DFT results

According to transition-state theory on r2SCAN+rVV10 (no better than guessing on published processes), the initial uptake of tetrakis(dimethylamido)titanium with no inhibitor on Ru(0001) capped with a disordered RuO2 layer bearing 3.8 OH/nm² (ruthenium native-oxide model) vs. amorphous SiO2 with 4.1 OH/nm² (under 10 Pa of precursor) (remark: this method missed its lab check on sticking probabilities; first steps on ideal surfaces, not a film's selectivity; one patch of a glass that a learned potential made; the slab has a lower form; this approach missed its lab check on selectivity; uptake on SiO2 may be too high; uptake on oxidised Ru may be too high) has a log₁₀ of the uptake selectivity ratio, oxidized Ru over SiO2, at 150 °C of 0.0, a log₁₀ of the uptake selectivity ratio, oxidized Ru over SiO2, at 250 °C of 0.0 and a log₁₀ of the uptake selectivity ratio, oxidized Ru over SiO2, at 350 °C of 0.6.